compound & space group & system & functional & remark & surface energy [J/m²] \\
\hline
LuNiBC & P4/nmm & (111) surface, no spin & r2SCAN & - & 1.74 \\
monoclinic W$_{2}$YCsO$_{8}$ & C2/c & (11-2) surface & r2SCAN & - & 0.63 \\
cubic AlVNi$_{2}$ & Fm-3m & (331) surface, without spin polarization & PBEsol & - & 2.31 \\
rhombohedral Bi$_{3}$LaTe$_{6}$ & R3m & (10-17) surface & r2SCAN+rVV10 & may be polar & 0.53 \\